Computed values

LaCoRhGa2 in P21/m / r2SCAN / average Bader volume of La: 20.9 Å3 / average Bader volume of Co: 16.6 Å3 / average Bader volume of Rh: 19.8 Å3 / average Bader volume of Ga: 16.4 Å3
ErSi2 in I41/amd / r2SCAN / electronic density of states at the Fermi level N(EF): 0.37 per eV per atom
V2TlRb2F7 in I4/mmm / r2SCAN+U / calculated band-gap energy: 2.00 eV
inverse spinel In2MgO4 in Imma / HSE06 / calculated band-gap energy: 2.97 eV
SrGeO3 in R-3 / r2SCAN + spin-orbit coupling / hole-band spin splitting: 0.00 meV / α (VB spin splitting): 0.00 eV Å / conduction-band spin splitting: 0.00 meV / spin-splitting parameter α of the conduction band: 0.00 eV Å
IrMoTi2 in Fm-3m / r2SCAN / Ti 3d orbital occupancy per atom: 2.8 / EF-referenced center of mass of the occupied Ti 3d partial DOS: -1.93 eV / Mo 4d orbital occupancy per atom: 5.6 / EF-referenced center of mass of the occupied Mo 4d partial DOS: -1.60 eV / Ir 5d orbital occupancy per atom: 7.9 / EF-referenced center of mass of the occupied Ir 5d partial DOS: -3.36 eV
SbP2O6 in Cmcm / r2SCAN / calculated band-gap energy: 0.00 eV
InRhCa2Sr in P4/mmm / r2SCAN / reflectivity for light of wavelength 450 nm: 35 % / reflectivity for light of wavelength 550 nm: 45 % / reflectivity for light of wavelength 633 nm: 44 % / reflectivity for light of wavelength 650 nm: 44 %
Sr2Pt3AlGe4 in P-4m2 / r2SCAN / C_abs/V of a small sphere in water (400–700 nm): 22 μm²/μm³ / C_abs/V of a small sphere in water (700–1350 nm): 6.7 μm²/μm³
HfVI6 in P-31m / r2SCAN+U+rVV10 shifted to the HSE06 gap / zero-frequency electronic refractive index: 2.29 / ε_inf: 5.22 / index of refraction n for 589 nm light: 2.50 / long-wavelength birefringence: 0.200 / birefringence Δn at 589 nm: 0.410 / photon energy hν at the 1 per micron onset of direct absorption: 2.55 eV
C24H22I6S6 in P-1 / r2SCAN+rVV10 shifted to the HSE06 gap / refractive index for 589 nm light polarised at an angle of 49° to the b-axis: 0.25 / refractive index at 589 nm for light polarized at 14° to a: 1.66 / refractive index at 28° from [001] at a wavelength of 589 nm: 3.54
YSc3 in Cmcm / r2SCAN / average volume per atom: 27.0 Å^3/atom